Calculated properties

adsorbate-free cubic-phase TaN(100) with structural distortion, surface Ta atom (bonded to 5 N, and to Cl of the adsorbate; 0.7 Å below the adsorbate-free surface's top heavy atom; one of 2 alike) beside intact adsorbed TiCl4, adsorbed at an areal density of 0.65/nm² | r2SCAN+rVV10 (remark: the thin slab distorts; the surface is metastable, as it has a lower form) | shortest bond length Ta-N 2.15 Å | longest bond length Ta-N 2.31 Å | bond length Ta-Cl (to the adsorbate) 2.51 Å